Simulation summary

DFT (PBEsol) predicts that hafnium diffusing interstitially in alpha-beryllia (path: the lowest for long-range travel within one plane, charge +2) (remark: not checked against measurements) has a migration energy of 2.09 eV. DD-r2SCAN predicts that a substitutional germanium atom next to the fluorine interstitial in silicon (Si) (spin state with total moment 1 μB for defect charge 0 and 0 μB for defect charge -1, metastable form of the defect at charge 0) (remark: one charge is never the lowest (negative U); the pair isn't bound at some charges; such barriers missed their lab check, and real ones can be far lower) has a classical electron capture barrier at charge 0 from the configuration coordinate diagram of 1.49 eV. PBEsol on HSE06 geometries predicts that an arsenic dopant on a nitrogen site next to a manganese dopant on a gallium site in gallium(III) nitride (GaN) (charge +1, spin 3/2, about Cs symmetry, nucleus: Ga with 4 N at 1.92 to 1.98 Å, 2.88 Å from the atom with the most spin) (remark: the isotropic part lacks core polarization) has an isotropic hyperfine parameter a(⁶⁹Ga) of 19.5 MHz and a dipolar hyperfine coupling T(⁶⁹Ga) (A∥ = A_iso + 2T) of 1.25 MHz. DFT (r2SCAN) predicts that a Ga atom (neighbours O at 1.84, 1.89, 1.89, 1.93 and 2.23 Å; nearest metal Ga at 2.86 Å; 3.77 Å from the defect) at an O vacancy (charge +2; the missing O was bonded to 3 Ga; nearest metals Ga at 2.1 Å, Ga at 2.6 Å, Ga at 2.7 Å, Ga at 2.9 Å and Ga at 3.8 Å) in gallium zinc oxide (amorphous, 5 Ga per 1 Zn) (remark: such values missed their lab check; a learned potential made the glass; includes a lasting rearrangement of the glass) has a ⁷¹Ga quadrupole coupling C_Q (eQV_zz/h) of -14.8 MHz and a quadrupolar asymmetry parameter η_Q of 0.70. DFT (r2SCAN) predicts that a silicon dopant on a boron site next to a boron vacancy defect in c-boron arsenide (most stable configuration on the diffusion path) (remark: not checked against measurements) has a lowest principal value of the elastic dipole tensor for q = -2, E_F = E_VBM (positive = expansive) of 8.3 eV, a median eigenvalue of P_ij for q = -2 and E_F = E_v (positive = lattice expansion) of 10.8 eV and a highest elastic dipole principal value for the defect with charge -2, Fermi level at the top of the valence band (expansion positive) of 11.0 eV. DFT (r2SCAN) gives an H atom (neighbours Zn at 1.64 Å (which has 3 O), Zn at 1.74 Å (3 O); nearest O at 2.65 and 2.88 Å) at an O vacancy holding one H (charge +1; as H on metal; the missing O was bonded to 1 In and 2 Zn; nearest metals Zn at 1.9 Å, Zn at 2.0 Å, In at 2.3 Å, Zn at 2.8 Å and Zn at 3.1 Å) in amorphous multicomponent oxide with In, Ga and Zn cations in a mole ratio of 5:1:6 (remark: such values missed their lab check, which had only other elements; a learned potential made the glass; includes a lasting rearrangement of the glass) a nuclear quadrupole coupling constant C_Q of ²H of 0.072 MHz and a quadrupolar asymmetry parameter η_Q of 0.25. r2SCAN+rVV10//rev-vdW-DF2 gives ZrF2 on Al-terminated D0₂₃-ZrAl3(110) (remark: the same calculation in rev-vdW-DF2 missed its lab check) a ΔE_f (vs. Zr(s), HF(g), H2(g)) of -4.42 eV. DD-RSH-CAM predicts that the molybdenum interstitial in rhombohedral barium titanium oxide (remark: a lower state may be missing; a charge may not be stable; the guest may have taken a host atom's site; this method missed its lab check) has a most positive stable charge state of 6 e.